[scalar-relativistic r2SCAN] an isolated pair of neutral Ne and Rb atoms, lowest electronic state found, relative to the separate atoms (remark: not checked against measurements): interaction potential at an internuclear distance of 1.8 Å = 3.760 eV, interaction potential at an internuclear distance of 2 Å = 1.718 eV, interaction potential at an internuclear distance of 2.2 Å = 0.776 eV, interaction potential at an internuclear distance of 2.4 Å = 0.353 eV, interaction potential at an internuclear distance of 2.6 Å = 0.168 eV, interaction potential at an internuclear distance of 2.8 Å = 0.087 eV
[HSE06 ΔSCF on r2SCAN+rVV10 geometries] Si(100)-(2×1):H with H–Si–Si–H dimers, O atom (in C3CoNO4; bonded to N, and to Si of the surface) of reacted Co(CO)3(NO) (inserted into a surface Si-Si bond), surface concentration Γ = 0.85 nm⁻² (remark: not checked against measurements; other products may be lower; less sure, as electrons probably drifted into a level that the hole pulls down): O 1s core-level shift (CLS) from the line of O bound to N in gas-phase Co(CO)3(NO) = -3.55 eV
[PBE0-D3(BJ)//ωB97X-D3(BJ)] CFBrI → CFI + Br (gas phase) (remark: not checked against measurements): energy required to break the bond at T = 0 K = 2.30 eV
[optB88-vdW//rev-vdW-DF2] Rh2Al5 (P63/mmc) (remark: not checked against measurements): formation free energy at 200 °C including harmonic vibrational contributions = -0.733 eV per atom, formation free energy at 300 °C including harmonic vibrational contributions = -0.730 eV per atom, formation free energy at 400 °C including harmonic vibrational contributions = -0.727 eV per atom
[ωB97M(2)//PBE0-D3(BJ)] the gas-phase reaction Mn(EtCp)2 + H2O → Mn(EtCp)(OH) + EtCpH (remark: not checked against measurements; a ground state's spin is unsure; the products need a change of spin; the barrier from the reactants' complex may be much higher): enthalpy of activation at 298 K (one step, relative to separated reactants) = 183.1 kJ/mol
[r2SCAN+rVV10] t-ZrO2:Sr (P42/nmc) with 6.25% Sr on the cation sublattice and 3.12% charge-compensating V_O on the O sublattice, ε_xx = ε_yy = +2% referred to the polar phase's (111) plane, this phase's own lowest-energy orientation, one SQS realization, Zr30Sr2O62 (remark: not checked against measurements; the tetragonal cell is distorted, and is tetragonal only on average): shortest lattice parameter of the pseudocubic cell = 5.132 Å, middle pseudocubic lattice parameter = 5.163 Å, length of the longest pseudocubic cell edge = 5.253 Å
[rev-vdW-DF2//r2SCAN+rVV10] CoCp2 adsorbed on bare monoclinic HfO2(-111), coverage 0.76 per nm², intact (remark: not checked against measurements): adsorption energy (negative if bound) = -0.90 eV
[r2SCAN meta-GGA] amorphous In-Ga-Zn oxide (In:Ga:Zn = 3:1:2), O atom (bonded to 3 Ga at 1.87 to 2.01 Å), defect-free, quenched sample 3 (remark: such values missed their lab check; a learned potential made the glass): ¹⁷O quadrupole coupling C_Q (eQV_zz/h) = 5.06 MHz, asymmetry η_Q of the quadrupole coupling tensor = 0.39